Computed values

| compound | space group | theory | result | lab value |
|---|---|---|---|---|
| monoclinic Mg₄PoSe₃ | C2/m | r²SCAN | theoretical minimum direct band gap 0.88 eV | - |
| TiO(SO4) | Pnma | HSE06 | theoretical minimum direct band gap 3.77 eV; ρ_calc 2.78 g/cm³; signed distance to the hull of all other phases (positive above) -44 meV atom⁻¹ | TiO(SO4) (phase not stated): density 2.96 g/cm³ |
| tetragonal KCa₅Sb₃ | P4/nmm | HSE06 | theoretical minimum direct band gap 0.65 eV | - |
| monoclinic Lu₂WO₆ | P2/c | r2SCANh | theoretical minimum direct band gap 4.49 eV; bandgap calculated with spin–orbit coupling (SOC) 4.39 eV; ρ_calc 9.79 g/cm³; signed distance to the hull of all other phases (positive above) -49 meV atom⁻¹ | - |
| triclinic SrPb₆Cu₂Se₂S₆ | P1 | HSE06 | theoretical minimum direct band gap 1.64 eV | - |
| rhombohedral Sr₃SnTe₄ | R3̄m | HSE06 | theoretical minimum direct band gap 1.96 eV; ρ_calc 5.09 g/cm³; signed distance to the hull of all other phases (positive above) 29 meV atom⁻¹ | - |
| tetragonal B₂AsP | P4̄m2 | HSE06 | theoretical minimum direct band gap 1.99 eV; bandgap calculated with spin–orbit coupling (SOC) 1.74 eV | - |
| orthorhombic Zn₂VO₄ | Imma | HSE06 | theoretical minimum direct band gap 2.99 eV; ρ_calc 5.50 g/cm³; signed distance to the hull of all other phases (positive above) 55 meV atom⁻¹ | Zn2VO4 (Fd-3m): density 5200 kg/m³, or 5.2 g/cm³ |
| orthorhombic K₂AlBrCl₄ | Pbcm | HSE06 | theoretical minimum direct band gap 4.87 eV | - |
| tetragonal Sr₁₉O₁₈(O₂) | P4/n | HSE06 | theoretical minimum direct band gap 4.24 eV | - |
| orthorhombic Hg₂ZnS₃ | Cmc2₁ | HSE06 | theoretical minimum direct band gap 1.26 eV | - |
| Li3N | P63/m | HSE06 | theoretical minimum direct band gap 0.29 eV; ρ_calc 1.42 g/cm³; signed distance to the hull of all other phases (positive above) 40 meV atom⁻¹ | Li3N (hexagonal, P6/mmm): density 1.27 g/cm³ (298 K) |
| tetragonal LiYH₄ | I4₁/a | HSE06 | theoretical minimum direct band gap 3.81 eV; bandgap calculated with spin–orbit coupling (SOC) 3.63 eV | - |
| monoclinic LiInHfZrS₆ | C2/c | HSE06 | theoretical minimum direct band gap 2.06 eV | - |
| NiV2O6 | C2/m | r2SCAN+U+rVV10 | theoretical minimum direct band gap 2.58 eV | - |
| HfMo6S14I4Br2Cl6 | C2 | HSE06 | theoretical minimum direct band gap 2.78 eV | - |